DFT results

Crystal	Space group	System	Functional	Remark	Result
gaseous Hf(NMe2)2	-	name: bis(dimethylamido)hafnium	r2SCAN-D4//ωB97X-D3(BJ)	not checked against measurements	vertical ionization potential 5.65 eV; adiabatic ionisation potential (AIP) 5.44 eV
splitting of SiF₃-OSiH₃ (model cluster for SiO₂) at its Si–O bond by aqueous HF with two etchant molecules taking part	-	microsolvated by 3 additional H2O, c(preassociated etchant) = 1 mol/L, competing associative path, not the lowest path found	LC-ωPBE-D3(BJ)/SMD//B3LYP-D4	this method missed its lab check	Gibbs energy of activation at 25 °C taken as the largest increase from the reactants or any preceding minimum 39.8 kJ/mol
an adatom of Cl on free-standing monolayer 2H-WSe2	-	-	rev-vdW-DF2	-	stable charge state at midgap Fermi level -1 e
In-Ga-Zn oxide (amorphous, 1:1:4 metal atomic ratio)	-	Zn atom (neighbours O at 1.94, 1.95, 1.98 and 1.99 Å; nearest metal Zn at 2.81 Å), undefected host, quenched structure no. 3	r2SCAN ΔSCF	not checked against measurements; a learned potential made the glass	Zn 2p core-level shift (CLS) from the mean Zn binding energy in the pristine film -0.06 eV
tetragonal Ti₂CN	I4₁/amd	interstitial hydrogen (Hᵢ) diffusion, ∥ [001] (fastest axis), w/o tunneling	r2SCAN+rVV10 + harmonic transition-state theory on rescaled r2SCAN geometries and vibrations	not checked against measurements; most of the impurity would be trapped at vacancies, so a measured diffusivity would be lower	log10 of the diffusion coefficient in m²/s at 100 °C -12.5; log10 of the diffusion coefficient in m²/s at 400 °C -9.7; log10 of the diffusion coefficient in m²/s at 800 °C -8.4; effective activation energy of diffusivity, −kB d(ln D)/d(1/T), at 400 °C 0.46 eV; log10 D0 (D0 in m²/s, T = 400 °C) -6.3
slab model of the orthorhombic Pca21 HfO₂ (100) surface (free-standing, 6 cation layers)	-	polar axis ∥ c, 1 (3 O → 2 N)/25 Å² per face	HSE06 on r2SCAN+rVV10 geometries	not checked against measurements; the k-mesh can miss a band edge	bulk-referenced electron affinity (average of the two surfaces) 2.45 eV
clean (0001) surface of ruthenium	-	F atom (in F3S; bonded to S; F-S 1.63 Å; one of 2 alike) of reacted SF4 (split into F3S (on Ru) and F (on Ru)), adsorbate coverage of 0.99 per nm²	PBEsol ΔSCF on r2SCAN+rVV10 geometries	not checked against measurements; other products may be lower	chemical shift ΔEb of the F 1s photoelectron line against its mean position for the different S-bonded F atoms in SF₄ vapour, on adding the substrate's work function before adsorption -3.98 eV
Ir_3/GaN(101̄0) (clean surface)	-	adsorption only, no surface reaction	r2SCAN+rVV10	this method missed its lab check	energy of the heaped or upright form less the flat-lying form 0.94 eV
magnesium-doped Hf₀.₅Zr₀.₅O₂ in the polar Pca2_1 phase, Mg on 3.12% of cation sites with compensating V_O on 1.56% of O sites	-	(111) film, 0% biaxial strain, Zr₁₆Hf₁₅MgO₆₃ SQS cell, homogeneous polarization switching with polar and spacer layers interchanged	r2SCAN+rVV10	this method missed its lab check; real films switch at far lower fields	intrinsic coercive field for forward switching, from the steepest slope of the energy path 11.7 MV/cm; intrinsic coercive field from the maximum slope of the switching path, backward 10.5 MV/cm
polar orthorhombic HfO₂ (space group Pca2_1) with 6.25% of the cations replaced by La and 3.12% by W	-	stress-free, one Hf₂₉La₂WO₆₄ SQS, homogeneous ferroelectric reversal along the tetragonal-mediated path	DFT-PBEsol	not checked against measurements	switching barrier Eb 49.8 meV per formula unit; energy of the switched state referenced to the as-built state, dopants staying on the same sites -9.6 meV per formula unit; spontaneous polarization Ps (half the switched charge along c) 51.6 μC cm⁻²
gas-phase reaction Hf(CH3O)(MeCp)2(CH3) + SiH3OH → Hf(OSiH3)(MeCp)2(CH3) + CH3OH	-	second reactant: a molecular model of a lone silanol, in its smallest model; surface modeled: silica	PW6B95-D3(BJ)//ωB97X-D3(BJ)	not checked against measurements	activation enthalpy at 298 K relative to the separated reactants on the singlet surface -9.4 kJ/mol
a-Al₂O₃/a-In₃GaZn₂O₈ stack	-	In atom (bonded to 5 O at 2.06 to 2.31 Å and 1 F at 2.27 Å; bonded to the added F; 6.6 Å into the amorphous In3GaZn2O8 from the interface) at an O vacancy with added 2 F (charge 0; 6.6 Å into the amorphous In3GaZn2O8 from the interface) in a stack	r2SCAN ΔSCF on HSE06 geometries	atoms' shifts narrowly missed their lab check; one small model of the interface; includes a wider rearrangement of the stack	In 3d core-level shift (CLS) referenced to the same atom in the defect-free cell 0.41 eV
gaseous La(iPr-fmd)2	-	name: bis(N,N'-diisopropylformamidinato)lanthanum	ωB97X-D3(BJ)	-	Hirshfeld charge on La 0.44 e; Hirshfeld charge on each N,N'-diisopropylformamidinato ligand -0.22 e; Hirshfeld spin population ρ_spin(La) 0.91; Hirshfeld spin population on each N,N'-diisopropylformamidinato ligand 0.04
non-crystalline SiO₂ with 4.1 surface OH groups per square nanometer	-	tricarbonyl(trimethylenemethane)ruthenium adsorbed on a full inhibitor layer of benzotriazole (bound by benzotriazole + OH* → C6H4N3* + H2O; 2.1 per nm²), in-plane cell area 1.45 nm²	ωB97M-V//r2SCAN+rVV10	not checked against measurements; one patch of a glass that a learned potential made; the slab has a lower form	non-dissociative adsorption energy (negative if bound) -0.87 eV
(Y, Ta) co-doped monoclinic Hf₀.₅Zr₀.₅O₂ (P21/c) with 6.25% Y and 6.25% Ta on the cation sites	-	epitaxially strained to the (001) plane of the polar phase at -2% biaxial strain, in its own lowest-energy orientation, single Hf₁₄Zr₁₄Y₂Ta₂O₆₄ SQS	DFT-PBEsol	not checked against measurements	shortest cell edge in the pseudocubic setting 4.943 angstrom; intermediate pseudo-cubic cell parameter 5.142 angstrom; long-axis lattice parameter of the pseudocubic cell 5.368 angstrom
decomposition SiF₂I₂* → SiFI₂* + F* over MnP-structured RhSi (011), Si termination, axes b < a < c	-	-	optB88-vdW//rev-vdW-DF2	the same calculation in rev-vdW-DF2 missed its lab check; the path may rise further; only an estimate, as no saddle converged; further bonds break past the saddle	intrinsic activation energy of the surface step, from the adsorbed reactant 0.13 eV; apparent activation energy relative to the gas-phase reactant -0.63 eV
zinc blende GaN co-doped with 8.33% Li and 8.33% Nb on the cation sites	-	stress-free, Ga₄₀Li₄Nb₄N₄₈ SQS supercell, one configuration	DFT-PBEsol	not checked against measurements	a 4.529 angstrom
C2/m β-Ga₂O₃ with 4.17% Zr-for-Ga substitution (1.6×10²¹ dopants per cm³)	-	neutral impurity under periodic boundary conditions, site surrounded by 6 O, site-symmetry group m (Cs), cell held at the undoped r2SCAN lattice, without spin-orbit coupling	LAK on r2SCAN geometries	not checked against measurements	Fermi level relative to the conduction band minimum 1.293 eV
(111) face of bare iridium	-	ordered monolayer of the carboxylic acid C19H38O2 (R-COOH → RCOO* + ½ H2, R = octadecyl), 5.24 molecules/nm², 1 per cell	rev-vdW-DF2	this kind of calculation missed its lab check; such changes were mostly too negative	ΔΦ -2.41 eV
isolated neutral Br–Pb atom pair	-	CM-frame energies, classical scattering off the repulsive wall of the lowest electronic state found	scalar-relativistic CCSD(T)	not checked against measurements	σm at 100 eV 5.39 Å²; σm at 300 eV 3.44 Å²; σm at 1000 eV 1.96 Å²; σm at 3000 eV 1.07 Å²
diamond cubic Si	Fd-3m	C on Si's site next to interstitial N, charge 0, C1 symmetry, local vibrational mode: the highest of 5	DFT (r2SCAN)	-	mode kinetic energy fraction on the defect N 0.74; fraction of the mode's kinetic energy on a Si atom 1.73 Å from the defect's N atom 0.20; fraction of the mode's kinetic energy on a Si atom 1.78 Å from the defect's N atom 0.04; displacement angle θ relative to ⟨111⟩ (defect N) 19 degrees
gas-phase EI fragmentation Si(NCO) + e⁻ → [NCO]⁺ + Si + 2e⁻	-	-	CCSD(T)//ωB97X-D3(BJ)	not checked against measurements	0 K thermochemical threshold energy 16.31 eV
Ca single atom on defective free-standing graphene with one C vacancy	-	-	HSE06+rVV10 on r2SCAN+rVV10 geometries	the same calculation in r2SCAN+rVV10 missed its lab check	E_bind at the most favourable binding site, free-atom reference, positive when bound 3.52 eV; saddle-point energy for permeation relative to the free atom 2.79 eV; relative energy of the deepest site (zero: adatom on pristine sheet) -2.62 eV; energy difference between the penetration transition state and an adatom on the pristine sheet, positive if the transition state is higher 3.69 eV
the gas-phase reaction [ZrBr4]2 → 2 ZrBr4	-	-	r2SCAN-D4//PBE0-D3(BJ)	not checked against measurements	heat of dissociation at 298 K 22.7 kJ/mol